Simulation summary

At the r2SCAN+rVV10 level, PCl$_3$ on 1 ML H-capped Si(111) (one H atop each top Si) (molecular adsorption, coverage 0.87 nm⁻²) (remark: not checked against measurements) shows an adsorption energy (negative if bound) of -0.33 eV.
According to HISS, interstitial O in amorphous InGaZnO4 of low density (5.24 g/cm³) (at a site where it rests at charge 0 as a peroxide ion, with O bonded to Ga at 1.94 Å, Ga at 1.97 Å, and O bonded to Zn at 1.97 Å, In at 2.34 Å) (remark: a learned potential made the glass; not checked against measurements, and a related check on crystals missed; a single hole may be bound too weakly; one site in one model; includes a lasting rearrangement of the glass) has a transition level below conduction band (0/-1) of 1.22 eV, a transition level below conduction band (-1/-2) of 1.34 eV, a transition level above valence band (0/-1) of 2.31 eV and a transition level above valence band (-1/-2) of 2.19 eV.
According to transition-state theory on r2SCAN+rVV10, one NH3 molecule in a-SiCN:H with 39 at.% H (modeled as Si$_{36}$N$_{22}$C$_{28}$H$_{54}$) (at the migration bottleneck of one glass model, centred 1.84 Å from the nearest atom before gas insertion, tightest contact 1.97 Å from guest H to host H) (remark: not checked against measurements; the glass is a bond-switching model; may hold only below about 10^4 Pa; uncertain by an order of magnitude or more; a real film may be far more permeable) has a log10 of the permeability in mol/(m s Pa) (that cell's, dilute gas, 25 °C) of -15.1.
At the r2SCAN+rVV10//PBE0-D3(BJ) level, the gas-phase reaction Al(N(CH3)2)2Cl → AlH(N(CH3)2)Cl + CH3NCH2 (remark: not checked against measurements) shows a reaction enthalpy at 298 K of 172.1 kJ/mol.
According to DD-PBE0 on HSE06 geometries, the fluorine–fluorine complex (F$_{\mathrm{i}}$–F$_{\mathrm{i}}$) in alpha-quartz silicon dioxide (charge -1, spin 1/2, about C1 symmetry, nucleus: F with 1 Si at 1.66 Å, part of the defect, 3.49 Å from the atom with the most spin) (remark: this charge is never the stable one; HSE06, which gave the structure, may spread the hole too far) has an isotropic ¹⁹F hyperfine coupling a of -0.34 MHz, an axial ¹⁹F hyperfine coupling b (A∥ = a + 2b) of 9.84 MHz and a net spin on the atom (in its Voronoi cell) of 0.004 electrons.
At the PBEsol ΔSCF on r2SCAN+rVV10 geometries level, a surface Co atom (bonded to H and 7 Si; 0.6 Å below the adsorbate-free surface's top heavy atom) beside reacted SiH3(NiPr2) (split into C6H16NSi (on Co and Si) and H (on Co and Si)) on clean CoSi$_2$(111) with the surface stacking sequence Si/Co/Si (surface coverage 0.91 nm⁻²) (remark: its lab check passed, but had no case like this; other products may be lower) shows a core-level Co 2p3/2 binding-energy shift (relative to the substrate's own line) of -0.07 eV.
According to LDA, wurtzite GaN with La on 33.3% of the cation sites ((0001) film at 0% biaxial strain, one quasi-random Ga32La16N48 cell) (remark: not checked against measurements) has a static permittivity perpendicular to c (at fixed strain) of 18.70 and a static permittivity along c (at fixed strain) of 20.69.
According to PBE0-D3(BJ), the gas-phase reaction HfEt4 + H2O → HfEt3(OH) + C2H6 (remark: not checked against measurements) has a reaction enthalpy at 298 K of -189.6 kJ/mol and a reaction entropy at 298 K and 1 bar of 9 J/(mol K).
At the HISS level, a substitutional nickel dopant (Ni$_{\mathrm{C}}$) in diamond (carbon) (total spin moment of 3 μB in the -1 charge state and 2 μB in the -2 charge state) (remark: from an extrapolated curve; such barriers missed their lab check, and real ones can be far lower) shows a classical capture barrier from the configuration-coordinate curves (electron capture at charge -1) of 0.90 eV.
According to HSE06 ΔSCF on r2SCAN+rVV10 geometries, a Cl atom (bonded to Si, and to Al of the surface; one of 2 alike) of intact adsorbed SiH2Cl2 on bare (0001) surface of α-Al$_2$O$_3$ (surface coverage 0.73 nm⁻²) (remark: its lab check passed, but had no case like this; at best metastable, as a reacted form is lower) has a core-level Cl 2p3/2 binding energy (from the vacuum level of the adsorbate-free surface, calibrated to one measured line) of 206.62 eV.
At the CCSD(T)//ωB97X-D3(BJ) level, gaseous TaFCl3 (name: trichlorofluorotantalum) (remark: not checked against measurements) shows a vertical ionization energy of 7.83 eV, an adiabatic ionization energy of 7.22 eV, a vertical electron affinity of 1.18 eV, an adiabatic electron affinity of 2.05 eV and an anion vertical detachment energy of 2.90 eV.
At the r2SCAN+rVV10 level, the reaction Ru(EtCp)2 → C14H17Ru* + H* (by C-H scission; Ru(EtCp)2 = bis(ethylcyclopentadienyl)ruthenium) at a full inhibitor layer of (dimethylamino)trimethylsilane (bound by SiMe3(NMe2) → SiC5H14N* + ½ H2; 1.9 per nm²) on bare (0001) face of ruthenium (1.57 nm² supercell) (remark: not checked against measurements; the inhibitors move aside, over an unknown barrier) shows a reaction energy (from the separated reactants to the adsorbed products) of -0.47 eV.
According to r2SCAN-D4//ωB97X-D3(BJ), gaseous SeF (name: selenium monofluoride) (remark: this method's mean absolute error is over its lab check's limit) has an adiabatic electron affinity of 2.17 eV.
According to r2SCAN + Boltzmann transport with a constant mean free path, FeB-type hafnium monosilicide (r2SCAN-relaxed structure, b < c < a) (remark: not checked against measurements) has a transverse orbital magnetoresistance Δρ/ρ (averaged over three axes, with field times mean free path at 100 T nm) of 4.4 %, a transverse orbital magnetoresistance Δρ/ρ (averaged over three axes, with field times mean free path at 1000 T nm) of 130 %, a longitudinal orbital magnetoresistance Δρ/ρ (averaged over three axes, with field times mean free path at 100 T nm) of 1.9 % and a longitudinal orbital magnetoresistance Δρ/ρ (averaged over three axes, with field times mean free path at 1000 T nm) of 36 %.
At the ωB97M-V/SMD//B3LYP-D4 level, the first TS along the Si-N cleavage path for attack of HF on the silicon nitride model cluster Si(NH$_2$)$_2$F-NHSiH$_3$ (solvent: water) (2 further explicit waters, etchant at 1 mol/L, associative path; at this point: Si-F forms) shows a Si-N Wiberg bond order (bond to the leaving group) of 0.83, an intrinsic atomic orbital charge on the central Si of 1.90 e, an intrinsic atomic orbital charge on the leaving N of -1.20 e and a Si-F Wiberg bond order (forming bond) of 0.06.
At the r2SCAN+rVV10 with HSE06 band edges level, Ba on Mo's site in 2H-MoS2 (P63/mmc) (remark: not converged with the cell's size; such peaks were too low in GaN) shows an emission peak if radiative (electron capture at charge 0) of 1.03 eV.